First-principles data

PBE0-D3(BJ)//ωB97X-D3(BJ) run on gas-phase TeBr homolysis to Te and Br (remark: not checked against measurements) finished: bond dissociation energy at 0 K = 2.33 eV
B2GP-PLYP-D3(BJ)//ωB97X-D3(BJ) run on the gas-phase dissociation ClO3F → ClO2F + O (remark: not checked against measurements) finished: bond dissociation energy at 0 K = 1.99 eV
PBE0-D3(BJ)//ωB97X-D3(BJ) run on gas-phase dissociation HfEt(NMe2)3 → HfEt(NMe2)2 + NMe2 (remark: not checked against measurements) finished: bond dissociation energy at 0 K = 4.05 eV
ωB97M-V//ωB97X-D3(BJ) run on the gas-phase dissociation AsOI → AsO + I (remark: not checked against measurements) finished: bond dissociation energy at 0 K = 2.05 eV
PBE0-D3(BJ)//ωB97X-D3(BJ) run on gas-phase TaI homolysis to Ta and I (remark: not checked against measurements; includes a large, rough spin-orbit shift; a ground state's spin is unsure; an atom's spin-orbit lowering may be too small) finished: bond dissociation energy at 0 K = 2.79 eV
PBE0-D3(BJ)//ωB97X-D3(BJ) run on gas-phase dissociation Mn(allyl)2 → Mn(allyl) + allyl (remark: not checked against measurements; a ground state's spin is unsure) finished: bond dissociation energy at 0 K = 2.05 eV
ωB97M-V//ωB97X-D3(BJ) run on the gas-phase dissociation SiH3(NHtBu) → SiH3 + NHtBu (remark: not checked against measurements) finished: bond dissociation energy at 0 K = 4.15 eV
ωB97M-V//ωB97X-D3(BJ) run on NbF5(AsH3) → NbF5 + AsH3 (gas phase) (remark: not checked against measurements) finished: bond dissociation energy at 0 K = 0.36 eV